[r2SCAN+rVV10] W(110) (clean surface), surface W atom (bonded to 10 W, and to O and C of the adsorbate; 0.1 Å above the adsorbate-free surface's top heavy atom; one of 2 alike) beside intact adsorbed RuCpEt(CO)2, coverage 0.88 per nm²: shortest W–W bond = 2.65 Å, longest W–W bond length = 3.20 Å, W–O(ads) bond length = 2.15 Å, W–C(ads) bond length = 2.22 Å